SrMg$_{5}$Sn$_{2}$ (space group Immm), (010) facet / DFT (r2SCAN) / workfunction 3.14 eV
PrPd4Sb2 (space group P42/mnm), (110) surface / DFT (r2SCAN) / workfunction 4.54 eV